According to r2SCAN, amorphous Al57Hf22La21 oxynitride with 23% N (remark: a learned potential made the glass) has a dielectric constant κ (static) of 14.9.

At the r2SCAN with HSE06's shift level, amorphous Ge44Se33S23 (remark: a learned potential made the glass) shows a n (λ = 1550 nm) of 2.896.

According to r2SCAN, amorphous 40.8Al2O3–47.9SiO2–11.3TiO2 (mol%) (remark: a learned potential made the glass) has a dielectric constant κ (static) of 7.90.

According to r2SCAN+D3, amorphous As18Si11Te58.2Se12.8 (remark: a learned potential made the glass) has a formation energy per atom (ΔE_f) of 0.0236 eV per atom.

At the r2SCAN+rVV10 level, amorphous Si32Sb30Te38 (remark: a learned potential made the glass) shows a density of 4.868 g cm⁻³, a Young's modulus of 26.2 GPa, an average CN of 2.97, a bond length (mean) of 2.634 Å and a formation energy per atom (E_form) of 0.0754 eV per atom.

According to r2SCAN, amorphous 70.6ZnO–22.5SnO2–7Ga2O3 (mol%) (remark: a learned potential made the glass) has a dielectric constant κ (static) of 13.6.

At the r2SCAN level, amorphous Fe49B33Co18 (remark: a learned potential made the glass) shows a density of 7.308 g cm⁻³, an average CN of 11.9, a bond length (mean) of 2.380 Å and a formation energy per atom (E_form) of -0.0406 eV per atom.

According to r2SCAN+rVV10, amorphous Sb40Se60 (remark: a learned potential made the glass) has a density of 5.209 g cm⁻³, a Young's modulus of 18.2 GPa, an average CN of 2.54, a bond length (mean) of 2.641 Å and a formation energy per atom (E_form) of -0.195 eV per atom.

At the r2SCAN with HSE06's shift level, amorphous 80SiO2–15ZrO2–5MgO (mol%) (remark: a learned potential made the glass) shows a calculated Tauc gap of 5.93 eV and a n (λ = 633 nm) of 1.572.

According to r2SCAN with HSE06's shift, amorphous 78SnO2–22Al2O3 (mol%) (remark: a learned potential made the glass) has a calculated Tauc gap of 2.85 eV and a n (λ = 633 nm) of 1.944.

According to r2SCAN, amorphous 72.4Ta2O5–27.6ZrO2 (mol%) (remark: a learned potential made the glass) has a dielectric constant κ (static) of 18.4.

At the r2SCAN with HSE06's shift level, amorphous 77.5SnO2–11In2O3–4.6Al2O3–6.9ZnO (mol%) (remark: a learned potential made the glass) shows a calculated Tauc gap of 2.23 eV and a n (λ = 633 nm) of 2.074.

At the r2SCAN+rVV10 level, amorphous 84.4HfO2–11.5TiO2–4.2La2O3 (mol%) (remark: a learned potential made the glass) shows a density of 8.562 g cm⁻³, a Young's modulus of 140 GPa, an average coordination number of the cations of 6.43, a bond length (mean) of 2.132 Å and a formation energy per atom (E_form) of -3.69 eV per atom.

According to r2SCAN with HSE06's shift, amorphous Ge25As15Te60 (remark: a learned potential made the glass; this method failed a lab check: Tauc gap, between like materials) has a calculated Tauc gap of 0.665 eV.

According to r2SCAN with HSE06's shift, amorphous Sb45Ge21Te26Se8 (remark: a learned potential made the glass; this method failed a lab check: Tauc gap, between like materials) has a calculated Tauc gap of 0.219 eV.

At the r2SCAN+rVV10 level, amorphous 49.4ZnO–17.6Ga2O3–16.5SnO2–16.5WO3 (mol%) (remark: a learned potential made the glass) shows a density of 5.966 g cm⁻³, a Young's modulus of 91.2 GPa, an average coordination number of the cations of 4.76, a bond length (mean) of 1.951 Å and a formation energy per atom (E_form) of -1.87 eV per atom.

According to r2SCAN+D3, amorphous Ge24Se56.2S19.8 (remark: a learned potential made the glass) has a formation energy per atom (ΔE_f) of -0.137 eV per atom.

According to r2SCAN, amorphous Fe62P22B16 (remark: a learned potential made the glass) has a density of 6.608 g cm⁻³, an average CN of 11.1, a bond length (mean) of 2.443 Å and a formation energy per atom (E_form) of -0.0872 eV per atom.

At the r2SCAN with HSE06's shift level, amorphous 69.8SiO2–18.3Al2O3–11.8CaO (mol%) (remark: a learned potential made the glass) shows a calculated Tauc gap of 6.75 eV and a n (λ = 633 nm) of 1.515.

According to r2SCAN with HSE06's shift, amorphous Ge29Si18Se53 (remark: a learned potential made the glass; this method failed a lab check: Tauc gap, between like materials) has a calculated Tauc gap of 1.42 eV.

At the r2SCAN level, amorphous Ni56W22N17Mo5 (remark: a learned potential made the glass) shows a density of 11.55 g cm⁻³, an average CN of 10.5, a bond length (mean) of 2.510 Å and a formation energy per atom (E_form) of 0.0737 eV per atom.

At the r2SCAN with HSE06's shift level, amorphous Al0.43Si0.38Zr0.1B0.09O1.353N0.258 (remark: a learned potential made the glass) shows a calculated Tauc gap of 4.95 eV and a n (λ = 633 nm) of 1.728.

At the r2SCAN with HSE06's shift level, amorphous 61.7In2O3–12.2Ga2O3–13.9SnO2–12.2ZnO (mol%) (remark: a learned potential made the glass) shows a n (λ = 633 nm) of 2.120.

At the r2SCAN level, amorphous Hf62Mg17Zr15Si6 oxynitride with 11% N (remark: a learned potential made the glass) shows a dielectric constant κ (static) of 19.5.

According to r2SCAN, amorphous Al0.43Mg0.23Si0.18B0.16O0.633N0.561 (remark: a learned potential made the glass) has a dielectric constant κ (static) of 8.46.

At the r2SCAN with HSE06's shift level, amorphous Si74H17O9 (ρ = 2.054 g/cm³) (remark: a learned potential made the glass; this method failed a lab check: refractive index) shows a n (λ = 633 nm) of 3.523.

At the r2SCAN level, amorphous 85.2In2O3–14.8WO3 (mol%) (remark: a learned potential made the glass) shows a dielectric constant κ (static) of 17.9.

At the r2SCAN with HSE06's shift level, amorphous 52.1HfO2–26.6MgO–14.9ZrO2–6.4Nb2O5 (mol%) (remark: a learned potential made the glass) shows a calculated Tauc gap of 4.62 eV and a n (λ = 633 nm) of 2.050.

According to r2SCAN with HSE06's shift, amorphous 30.6In2O3–38.7SnO2–16.9Al2O3–13.7Ga2O3 (mol%) (remark: a learned potential made the glass) has a n (λ = 633 nm) of 1.981.

According to r2SCAN+rVV10, amorphous Sb44Te56 (remark: a learned potential made the glass) has a density of 5.899 g cm⁻³, a Young's modulus of 21.2 GPa, an average CN of 2.64, a bond length (mean) of 2.898 Å and a formation energy per atom (E_form) of 0.0147 eV per atom.

At the r2SCAN level, amorphous 74.2GeO2–25.8Ga2O3 (mol%) (remark: a learned potential made the glass) shows a dielectric constant κ (static) of 8.84.

At the r2SCAN with HSE06's shift level, amorphous 71.8SiO2–17.6B2O3–10.6ZrO2 (mol%) (remark: a learned potential made the glass) shows a calculated Tauc gap of 6.71 eV and a n (λ = 633 nm) of 1.509.